{"compound": "KAmO3", "space_group": "No. 221", "method": "r2SCAN meta-GGA", "convex hull distance ΔE_hull [meV/atom]": 3, "cohesion energy [eV atom⁻¹]": 4.76, "density [g/cm³]": 7.22, "heat of formation with spin-orbit effects included [eV atom⁻¹]": -2.549}
{"compound": "Yb2O2(CN2)", "space_group": "P-3m1", "method": "r2SCAN meta-GGA", "electron effective mass [m_0]": 37.00}
{"compound": "La9AlSn2", "space_group": "No. 123", "method": "r2SCAN meta-GGA", "average partial charge on lanthanum by Bader partitioning [e]": 0.59, "average partial charge on aluminum by Bader partitioning [e]": -1.67, "average partial charge on tin by Bader partitioning [e]": -1.83}
{"compound": "Y2NiGa", "space_group": "No. 123", "method": "r2SCAN meta-GGA", "ΔH_f [eV atom⁻¹]": -0.48}